| Compound | Symmetry | System | Theory | Remark | Result |
|---|---|---|---|---|---|
| (010)-oriented V2TiO5 surface | Cmcm, no. 63 | 9.6 Å film | HSE06 | - | mean distance to the nearest neighbour 1.884 Å; distance between the film's outermost nuclei 8.862 Å; shortest distance between two atoms 1.789 Å |
| (100)-oriented LaPt2ZnSi surface | P4/nmm, no. 129 | 4.2 Å film | r2SCAN | - | mean distance to the nearest neighbour 2.528 Å; distance between the film's outermost nuclei 2.569 Å; shortest distance between two atoms 2.362 Å |
| (010)-oriented Cu3AsTe4 surface | Pmn21, no. 31 | 14.3 Å film | r2SCAN | - | mean distance to the nearest neighbour 2.545 Å; distance between the film's outermost nuclei 12.55 Å; shortest distance between two atoms 2.469 Å |
| (10-10)-oriented Ba6Pt2Au surface | P-31m, no. 162 | 20.5 Å film | r2SCAN | - | mean distance to the nearest neighbour 3.079 Å; distance between the film's outermost nuclei 18.60 Å; shortest distance between two atoms 2.947 Å |
| (100)-oriented YPdAuAg surface | I-4m2, no. 119 | 6.2 Å film | r2SCAN | - | mean distance to the nearest neighbour 2.899 Å; distance between the film's outermost nuclei 4.479 Å; shortest distance between two atoms 2.819 Å |
| (001)-oriented Sr8N4O surface | F-43m, no. 216 | 16.2 Å film | r2SCAN | - | mean distance to the nearest neighbour 2.524 Å; distance between the film's outermost nuclei 13.67 Å; shortest distance between two atoms 2.424 Å |
| (100)-oriented Pt4Ni3Sn surface | I4/mmm, no. 139 | 7.8 Å film | PBEsol | - | mean distance to the nearest neighbour 2.569 Å; distance between the film's outermost nuclei 6.312 Å; shortest distance between two atoms 2.529 Å |
| (0001)-oriented La2Pd6B surface | R-3m, no. 166 | 5.1 Å film | r2SCAN | - | mean distance to the nearest neighbour 2.313 Å; distance between the film's outermost nuclei 2.881 Å; shortest distance between two atoms 2.129 Å |
| (110)-oriented Pd8AgGa2 surface | C2/m, no. 12 | 11.4 Å film | r2SCAN | - | mean distance to the nearest neighbour 2.540 Å; distance between the film's outermost nuclei 10.95 Å; shortest distance between two atoms 2.454 Å |
| (11-20)-oriented Hf2Ta2C3 surface | R3m, no. 160 | 4.8 Å film | r2SCAN | - | mean distance to the nearest neighbour 2.105 Å; distance between the film's outermost nuclei 3.306 Å; shortest distance between two atoms 1.998 Å |
| (100)-oriented Cu8Ge surface | I4/mmm, no. 139 | 7.6 Å film | r2SCAN | - | mean distance to the nearest neighbour 2.454 Å; distance between the film's outermost nuclei 6.127 Å; shortest distance between two atoms 2.438 Å |
| CsCuSe | Cmcm | (100) surface, 5.4 Å film | HSE06 | - | mean distance to the nearest neighbour 2.665 Å; distance between the film's outermost nuclei 3.994 Å; shortest distance between two atoms 2.280 Å |
| (100)-oriented Ir4Pt5 surface | I4/mmm, no. 139 | 12.4 Å film | r2SCAN | - | mean distance to the nearest neighbour 2.647 Å; distance between the film's outermost nuclei 10.81 Å; shortest distance between two atoms 2.532 Å |
| Ta2Nb5 | - | (0001)-oriented slab, about 13 Å thick ({111} on the underlying cubic axes), with Ti for the outermost Ta | PBEsol | - | mean distance to the nearest neighbour 2.702 Å; height between the outermost atoms 11.68 Å; distance from a replaced site to the nearest atom of the rest of the film 2.554 Å |
| (100)-oriented CaAg2Ga surface | Pnma, no. 62 | 7.7 Å film | r2SCAN | - | mean distance to the nearest neighbour 2.736 Å; distance between the film's outermost nuclei 6.973 Å; shortest distance between two atoms 2.628 Å |
| (001)-oriented CsAu2F7 surface | C2/c, no. 15 | 12.6 Å film | HSE06 | - | mean distance to the nearest neighbour 2.027 Å; distance between the film's outermost nuclei 12.31 Å; shortest distance between two atoms 1.884 Å |
| (100)-oriented In5AsSb4 surface | I-4, no. 82 | 10.2 Å film | r2SCAN | - | mean distance to the nearest neighbour 2.791 Å; distance between the film's outermost nuclei 8.977 Å; shortest distance between two atoms 2.670 Å |
| Pt3TiTeSe7 | Cm, no. 8 | 2D sheet, 1 layer | r2SCAN+D3(BJ) | - | mean distance to the nearest neighbour 2.496 Å; height between the outermost atoms 3.168 Å; lattice constant a 7.319 Å; lattice constant b 12.58 Å |
| In2Sb2S3Te3 | Pm | sheet, 2 layers | r2SCAN+D3(BJ) | - | mean distance to the nearest neighbour 2.712 Å; height between the outermost atoms 16.95 Å; mean spacing of the layers 9.760 Å |
| Co4Pt4Ni | I4/mmm | (110) surface, 11.2 Å film | PBEsol | - | mean distance to the nearest neighbour 2.537 Å; distance between the film's outermost nuclei 9.460 Å; shortest distance between two atoms 2.405 Å |
| Ba2IrO4 | I4/mmm | (001) surface, 6.6 Å film | r2SCAN | - | mean distance to the nearest neighbour 2.247 Å; distance between the film's outermost nuclei 4.118 Å; shortest distance between two atoms 2.011 Å |
| (001)-oriented ThCrS3 surface | Pnma, no. 62 | 8.8 Å film | PBEsol | not the ground state | mean distance to the nearest neighbour 2.433 Å; distance between the film's outermost nuclei 7.916 Å; shortest distance between two atoms 2.290 Å |
| (010)-oriented In2GaP2As surface | Cm, no. 8 | 6.1 Å film | HSE06 | - | mean distance to the nearest neighbour 2.437 Å; distance between the film's outermost nuclei 4.735 Å; shortest distance between two atoms 2.320 Å |
| (010)-oriented RbLiO surface | Pnma, no. 62 | 8.7 Å film | PBEsol | - | mean distance to the nearest neighbour 2.105 Å; distance between the film's outermost nuclei 7.995 Å; shortest distance between two atoms 1.749 Å |
| (110)-oriented TiNb2Mn3 surface | P4/mmm, no. 123 | 8.5 Å film | PBEsol | - | mean distance to the nearest neighbour 2.527 Å; distance between the film's outermost nuclei 6.505 Å; shortest distance between two atoms 2.473 Å |
| BaZn2AlSn | I4mm | (100) surface, 6.9 Å film | r2SCAN | - | mean distance to the nearest neighbour 2.818 Å; distance between the film's outermost nuclei 5.080 Å; shortest distance between two atoms 2.586 Å |
| YZnSn2 | - | (100) film, about 9 Å thick, with Si for the outermost Sn | PBEsol | - | mean distance to the nearest neighbour 2.694 Å; height between the outermost atoms 6.338 Å; distance from a replaced site to the nearest atom of the rest of the film 2.403 Å |
| (001)-oriented NdSbTe surface | P4/nmm, no. 129 | 9.2 Å film | PBEsol | - | mean distance to the nearest neighbour 3.130 Å; distance between the film's outermost nuclei 6.841 Å; shortest distance between two atoms 3.048 Å |
| NiCuZnAl | P4mm | (110) surface, 8.2 Å film | r2SCAN | - | mean distance to the nearest neighbour 2.439 Å; distance between the film's outermost nuclei 6.302 Å; shortest distance between two atoms 2.339 Å |
| (001)-oriented BaTiO3 surface | C2/c, no. 15 | 8.9 Å film | HSE06 | - | mean distance to the nearest neighbour 1.941 Å; distance between the film's outermost nuclei 7.985 Å; shortest distance between two atoms 1.729 Å |
| (10-10)-oriented CoCuSn2 surface | P-3m1, no. 164 | 10.3 Å film | r2SCAN | - | mean distance to the nearest neighbour 2.536 Å; distance between the film's outermost nuclei 8.925 Å; shortest distance between two atoms 2.513 Å |
| MgCu2In | - | (110)-oriented slab, about 11 Å thick, with Au for the outermost Cu | PBEsol | - | mean distance to the nearest neighbour 2.700 Å; height between the outermost atoms 9.699 Å; distance from a replaced site to the nearest atom of the rest of the film 2.694 Å |